Within DFT-HSE06, Zn on Ga's site next to interstitial F in wurtzite GaN in P63mc (charge -1, spin 1/2, about Cs symmetry, nucleus: N with 4 Ga at 1.94 to 1.96 Å, 2.76 Å from the atom with the most spin) is found to have a ¹⁴N Fermi contact hyperfine constant of 13.2 MHz, an axial part b of the ¹⁴N hyperfine interaction (A∥ = a_iso + 2b) of 3.96 MHz, a ¹⁴N quadrupole coupling constant e²qQ/h of 0.21 MHz, an asymmetry parameter η of 0.21, a net unpaired spin inside the atomic Voronoi polyhedron of 0.072 electrons and a l = 0 projected spin population in the atom's PAW sphere of 0.005 electrons.